DFT results

* amorphous gallium-zinc oxide (2:1 Ga:Zn), Zn atom (bonded to 4 O; 3.41 Å from the defect) at an O vacancy with one H 3.0 Å away (charge -1; as H on metal; the missing O was bonded to 2 Ga and 2 Zn; the metals nearest to the vacant site are Ga at 1.1 Å, Ga at 1.7 Å, Zn at 2.5 Å, Ga at 3.2 Å and Zn at 3.4 Å): r2SCAN (remark: such values missed their lab check; a learned potential made the glass; metals trap two of the electrons; includes a lasting rearrangement of the glass) QCC C_Q for Zn-67 -29.9 MHz, electric-field-gradient (EFG) asymmetry η 0.36
* the reaction HfCpCl3* + H* → HfCpCl2* + HCl* on Hf/N-terminated HfN(100): harmonic transition-state theory on rev-vdW-DF2 (remark: this method missed its lab check on barriers; freeing the products takes more than this barrier; only an estimate, as no saddle converged; a reactant or product has no intact minimum) lg(kf/s⁻¹) at 200 °C, site-normalised, unit coverages -14.5, lg(kf/s⁻¹) at 300 °C, site-normalised, unit coverages -9.6, lg(kf/s⁻¹) at 400 °C, site-normalised, unit coverages -6.2